DFT results

formula & symmetry & case & functional & result \\
\hline
ZnSiN2 & P3m1 & - & DFT (PBEsol) & lowest optical-branch frequency at the BZ center (negative for an imaginary mode) 162.7 cm-1 \\
tetragonal TiTe3 & P4/mmm & - & SevenNet-0 (machine-learned potential) & lowest optical-branch frequency at the BZ center (negative for an imaginary mode) -37.18 cm-1 \\
Ag2ZrCl6 & R-3 & -2% biaxial strain in the (0001) plane & HSE06+D3(BJ) & lowest optical-branch frequency at the BZ center (negative for an imaginary mode) 24.29 cm-1 \\
cubic CrIr3 & Pm-3m & +1% [111] uniaxial strain & MACE-MPA-0 (machine-learned potential) & lowest optical-branch frequency at the BZ center (negative for an imaginary mode) 112.2 cm-1 \\
tetragonal ordered Hf0.5Zr1.5Pd & P4mm & - & DFT (PBEsol) & lowest optical-branch frequency at the BZ center (negative for an imaginary mode) 71.60 cm-1; ρab (phonon-limited, 300 K) 19.15 μΩ·cm; phonon-limited resistivity along the c axis at 300 K 24.56 μΩ·cm; electron-phonon coupling parameter 0.391; electron mean free path at 300 K 7.652 nm \\
rhombohedral Al7P2As3Bi2 & R3m & - & DFT (r2SCAN) & lowest optical-branch frequency at the BZ center (negative for an imaginary mode) 28.65 cm-1 \\
orthorhombic MoCo2 & Immm & +3% (001) biaxial strain & PET-OMat-S (machine-learned potential) & lowest optical-branch frequency at the BZ center (negative for an imaginary mode) 110.5 cm-1 \\
orthorhombic Sr2CdSi & Amm2 & - & hybrid DFT (HSE06) & lowest optical-branch frequency at the BZ center (negative for an imaginary mode) 78.30 cm-1 \\
orthorhombic TiZrW2N4 & Amm2 & - & PET-OMAD-S (machine-learned potential) & lowest optical-branch frequency at the BZ center (negative for an imaginary mode) 162.8 cm-1 \\
Sc2Co & I4/mcm & on the lattice of Nb2Co & PET-OMat-S (machine-learned potential) & lowest optical-branch frequency at the BZ center (negative for an imaginary mode) -27.14 cm-1 \\
trigonal ordered Ga0.25In0.75As & P-3m1 & - & SevenNet-l3i5 (machine-learned potential) & lowest optical-branch frequency at the BZ center (negative for an imaginary mode) 30.49 cm-1 \\
tetragonal ordered Ge0.25Si0.75 & I-42d & +3% [100] uniaxial strain & MACE-MPA-0 (machine-learned potential) & lowest optical-branch frequency at the BZ center (negative for an imaginary mode) 123.7 cm-1 \\